Calculated properties

Compound  Case  Method  Remark  Result
(-111) crystal plane of beta-phase ZrF4, as a surface  ligand transfer F* + HCOOH → HCOO* + HF, which hands HCOO to a top Zr atom (originally bonded to 6 F), 1.80 nm² cell  r²SCAN+rVV10  the product has a lower form  reaction ZPE change, ΔZPE_rxn (separated products minus separated reactants) -0.09 eV
hydroxylated (111) surface of bixbyite-type Y2O3, bearing 3.1 bridging OH groups per square nanometre  reaction O-H* + Si2Cl6 → O-Si(SiCl3)Cl2* + HCl (first ligand exchange; SiCl3 = trichlorosilyl), 1.94 nm² cell  r²SCAN+rVV10  other bonds change too  difference in zero-point energy between the separated products and the separated reactants (products minus reactants) -0.08 eV
β-Si3N4(0001) (NH2: 6.0 nm⁻², NH: 6.0 nm⁻²)  etch step (*N)2(*NH)Zr(NH2) + HF(g) + H2O(g) → (*N)2(*NH)ZrF + H2O(g) + NH3(g) (HF replacing NH2, with H2O as the proton's relay; Zr in place of the reacting Si atom; the site also has a dative bond to *NH), 1.50 nm² cell  r²SCAN+rVV10  -  zero-point correction ΔE_ZPE to the energy of reaction from isolated reactants to isolated products 0.07 eV
fluorinated α-Al2O3(0001), with 10.2 F per nm²  ligand transfer F* + TiCl4 → Cl* + TiFCl3, which hands Cl to a top Al atom (originally bonded to 2 O and 2 F; already with 2 Cl in place of as many F), 1.37 nm² cell  r²SCAN+rVV10  the ligand ends on another atom; the starting surface has a lower form  reaction ZPE change, ΔZPE_rxn (separated products minus separated reactants) 0.00 eV
hydroxylated (101) surface of α-cristobalite SiO2, 4.9 OH nm⁻², all single silanols  reaction O-VO(OiPr)2* + O → O-VO(OiPr)(OCMe2)* + OH (hydrogen abstraction by a radical; following O-H* + VO(OiPr)3 → O-VO(OiPr)2* + iPrOH; the grafted V is bonded to one O of the surface), 1.63 nm² cell  r²SCAN+rVV10  -  difference in zero-point energy between the separated products and the separated reactants (products minus reactants) -0.11 eV
Ge(111) with a single hydrogen atom chemisorbed on each first-layer germanium atom  etch step (*Ge)3GeCl + Cl2(g) → (*Ge)2GeCl2 + *GeCl (Cl2 breaking the Ge-Ge back bond), 1.25 nm² cell  r²SCAN+rVV10  a ligand bridges two atoms, which the equation doesn't show; other bonds change too  ZPE correction to ΔE_rxn (product relative to separated reactants) 0.02 eV
Si(001)-(2×1) reconstructed surface with no other adsorbates  reaction Br* + H* → HBr(g) (recombinative desorption) at facing atoms of two dimer rows (Si-Br and Ge-H), 2.36 nm² cell  r²SCAN+rVV10  a state with two lone dangling bonds may have a lower, spin-polarized form  ZPE correction to the reaction energy, to the separated products -0.08 eV
Si(111) terminated with one Cl per outermost Si atom  etch step Br2(g) → 2 Br (near the surface, with no covalent bond to it), with none of the surface's bonds parted (the first reaction of Br2 near the Si-Si back bond of (*Si)3SiCl), 1.15 nm² cell  r²SCAN+rVV10  the path was followed in a higher electronic state  ZPVE correction to ΔE_rxn (product relative to separated reactants) -0.01 eV
glassy Hf2Si2O5N2  reaction Si-O + H2 → Si-H + H-O of one molecule with one Si-O bond, at one 1.63 Å bond picked for a low product, with the attacked Si bonded to 1 O and 3 N, and the leaving O to 1 Si and 2 Hf at angles of 123° and 126° to the bond  r²SCAN+rVV10  a learned potential made the glass; other bonds change too  ZPE-corrected minus uncorrected reaction energy (both measured from the free gas and the empty glass) 0.24 eV
otherwise H-covered 3C-SiC(001)-2×1  reaction Cl* + H* → HCl(g) (recombinative desorption) at the two atoms of one dimer (Si-Cl and Si-H), 1.52 nm² cell  r²SCAN+rVV10  -  ZPE correction to the reaction energy, with separated products as the final state -0.12 eV
adsorbate-free InAs(110)  etch step (*AsF)(*F)2InF → the surface without it + InF3(g) (InF3 leaving; once the site has reacted with 3 F2), 1.57 nm² cell  r²SCAN+rVV10  -  ZPE correction to ΔE_r to the separated products -0.03 eV
amorphous Zn2SiO4  reaction Zn-O + CH3OH → Zn-OCH3 + H-O of one molecule with one Zn-O bond, at one 3.34 Å bond picked for a low transition state, with the attacked Zn bonded to 3 O, and the leaving O to 1 Si and 2 Zn at angles of 65°, 113° and 139° to the bond  r²SCAN+rVV10  a learned potential made the glass; other bonds change too; the molecule splits at another bond first; the attacked bond doesn't fully break; counted from a lower form of the glass  ZPE-corrected minus uncorrected reaction energy (both measured from the free gas and the empty glass) 0.08 eV